Computed values

Within r²SCAN+rVV10, cubic gold diantimonide (Pa3̄) is found to have a bulk modulus of 86 GPa. Na3Li2Cu3Ti4O12 (P-1) was studied in r²SCAN+U, where its bulk modulus equals 114 GPa. Within r²SCAN, tetragonal BaCdPF (P4/nmm) is found to have a bulk modulus of 53 GPa. tetragonal HgCd₂ZnSe₄ (I4̄2m) was studied in r²SCAN, where its bulk modulus equals 54 GPa. L12 MnNi₃ was studied in r²SCAN, where its bulk modulus equals 190 GPa. Within GGA-PBEsol, CaTi3N4 (R-3m) is found to have a bulk modulus of 240 GPa. Within r²SCAN, tetragonal Cs₂Cu₅NiSe₆ (P4̄m2) is found to have a bulk modulus of 58 GPa. CrB-type HfAl was studied in r²SCAN, where its bulk modulus equals 124 GPa. hexagonal Ni₅O₈ (P6₃mc) was studied in r²SCAN+U, where its bulk modulus equals 178 GPa. orthorhombic Ga₂SbAs (Pmn2₁) was studied in r²SCAN+rVV10, where its bulk modulus equals 64 GPa. Within r²SCAN, hexagonal SrBe₄ZrO₇ (P6₃mc) is found to have a bulk modulus of 194 GPa. Within r²SCAN, orthorhombic Gd₂AlSbO₇ (Imma) is found to have a bulk modulus of 193 GPa. Within r²SCAN, orthorhombic Hf₄CN₃ (Cmmm) is found to have a bulk modulus of 272 GPa. Within r²SCAN+D4, trigonal Zr₂CI₂ (P3̄m1) is found to have a bulk modulus of 46 GPa. trigonal In₂Ti₉N₈ (P3̄m1) was studied in GGA-PBEsol, where its bulk modulus equals 216 GPa. ε-dititanium nitride (P4₂/mnm) was studied in r²SCAN, where its bulk modulus equals 217 GPa. rhombohedral ScNbN₂ (R3̄m) was studied in GGA-PBEsol, where its bulk modulus equals 275 GPa. Within r²SCAN+rVV10, trigonal InSiSe₃ (P3̄1m) is found to have a bulk modulus of 33 GPa. Within r²SCAN+rVV10, Li2W4O8I3Br7 (P-1) is found to have a bulk modulus of 33 GPa. orthorhombic InMoTe₂Br (Pca2₁) was studied in r²SCAN+rVV10, where its bulk modulus equals 26 GPa. Within r²SCAN+rVV10, monoclinic Mo₂SiTeSe₅ (P2) is found to have a bulk modulus of 25 GPa. orthorhombic Cs₅SnP₃ (Pnma) was studied in r²SCAN, where its bulk modulus equals 13 GPa. cubic Y₃GaN (Pm3̄m) was studied in r²SCAN, where its bulk modulus equals 95 GPa. cubic La₃Ag (Pm3̄m) was studied in r²SCAN+rVV10, where its bulk modulus equals 40 GPa.